{"compound": "Cs2Ag2Br5", "space_group": "#123", "method": "r2SCAN+rVV10", "V_zz at the Ag nucleus [×10²¹ V/m²]": -3.62, "(V_xx − V_yy)/V_zz at the Ag site": 0.00}
{"compound": "BaAg3As2", "space_group": "#12", "method": "r²SCAN", "V_zz at the Ba nucleus [×10²¹ V/m²]": -1.68, "(V_xx − V_yy)/V_zz at the Ba site": 0.94, "Ba NQCC (absolute value) [MHz]": 9.57, "highest nuclear quadrupole resonance frequency of barium [MHz]": 5.44}
{"compound": "La4In3Sn", "space_group": "#25", "method": "r²SCAN", "V_zz at the Sn nucleus [×10²¹ V/m²]": -10.0, "(V_xx − V_yy)/V_zz at the Sn site": 0.55}
{"compound": "Ca2Ag3TaO6", "space_group": "#12", "method": "r²SCAN", "V_zz at the Ca nucleus [×10²¹ V/m²]": 3.18, "(V_xx − V_yy)/V_zz at the Ca site": 0.02, "Ca NQCC (absolute value) [MHz]": 3.14, "highest nuclear quadrupole resonance frequency of calcium [MHz]": 0.673, "V_zz at the Ta nucleus [×10²¹ V/m²]": 14.9, "(V_xx − V_yy)/V_zz at the Ta site": 0.03}